DFT results

When CsY₂InS₄ in P-6m2, #187 is calculated with r2SCAN+rVV10, the formation enthalpy is -1.90 eV/atom.
We ran r2SCAN meta-GGA on Rb2Mg(H2P2O7)2·2H2O in P-1 and found that its mean net atomic charge of Rb from Bader analysis is 0.91 e, its mean net atomic charge of Mg from Bader analysis is 1.79 e, its mean net atomic charge of H from Bader analysis is 0.65 e, its mean net atomic charge of P from Bader analysis is 3.87 e and its mean net atomic charge of O from Bader analysis is -1.52 e.
We ran r2SCAN meta-GGA on WPt₃Zn₂ in P4/mmm, #123 and found that its small-sphere absorption in water over the 400–700 nm range is 14 μm²/μm³ and its small-sphere absorption in water over the 700–1350 nm range is 4.5 μm²/μm³.
When Ra4CaCu2O6(CO3) in Amm2 is calculated with r2SCAN meta-GGA (remark: Its Cu is formally divalent, but has no moment here. Opposed spins weren't tried, and may lie lower and have a far wider gap, so this state and its values may be false), the energy separation between the two highest valence bands is 0.02 eV.
We ran r2SCAN meta-GGA on VIrGe in P-6m2 and found that its perceptual lightness L* is 77, its CIELAB a* (+ red, − green) is 3, its CIELAB b* is -5 and its metric chroma C*ab is 6.
We ran r2SCAN meta-GGA on Y3Sc4Pd4 in Immm and found that its mean net atomic charge of Y from Bader analysis is 1.54 e, its mean net atomic charge of Sc from Bader analysis is 1.34 e and its mean net atomic charge of Pd from Bader analysis is -2.50 e.
We ran r2SCAN meta-GGA on Ti4C2SbAs in P-6m2 and found that its ωp is 3.77 eV, its Fermi-surface rms average of vF is 3.68 ×10⁵ m/s, its interconnect figure of merit ρλ is 13.5 ×10⁻¹⁶ Ω m², its ħω_p,min is 2.62 eV, its largest principal value of ωp is 4.23 eV and its ρ × λ (best axis) is 10.8 ×10⁻¹⁶ Ω m².
We ran r2SCAN meta-GGA on K₃Tl₃PbO₈ in R-3m, #166 and found that its energy separation between the two highest valence bands is 0.00 eV.
We ran r2SCAN shifted to the HSE06 gap on NaLiZn₂F₆ in C2/c, #15 and found that its refractive index at 5° from [001] at a wavelength of 589 nm is 1.38, its refractive index (589 nm, nearly ⊥ bc plane) is 1.38 and its refractive index nb at 589 nm is 1.39.
When LaTiCo in P4/nmm, #129 is calculated with r2SCAN meta-GGA, the atomic volume is 19.7 A^3/atom.
When Pt₂Te₃ in R-3m, #166 is calculated with r2SCAN+rVV10, the mean Pt Bader volume is 20.4 Å³ and the mean Te Bader volume is 26.4 Å³.
We ran r2SCAN meta-GGA on Li₄SbS₄ in Cmcm, #63 and found that its atomic volume is 20.3 A^3/atom.